Calculated properties

DFT-r2SCAN gives K4Ba2Sb2O (space group I4/mmm, no. 139) a static dielectric constant of 38.4.
r²SCAN+rVV10 predicts that TaC2O4 (space group Cm) has a static dielectric constant of 31.9.